Computed values

At the r2SCAN+rVV10 level, PrTh3As4 (space group Cmmm) (remark: 4f moments left out) shows a net magnetic moment μ of 0.0 Bohr magnetons per atom.

According to DFT (r2SCAN), the (11-1) surface of IrIn (space group C2/m) has a vacuum work function of 4.5 eV.

At the DFT (r2SCAN) level, the (010) surface of Li2AgF4 (space group P21/c) shows a surface energy per unit area of 0.3 J m-2.

At the r2SCAN+rVV10 level, Ce3GeTe2 (space group C2/m) shows a calculated density of 6.52 g cm⁻³, a formation energy ΔEcp relative to the most competing phases of -23 meV atom⁻¹, a cohesive energy (E_coh) of 5.19 eV per atom and an electronic density of states at the Fermi level N(EF) of 0.46 per eV per atom.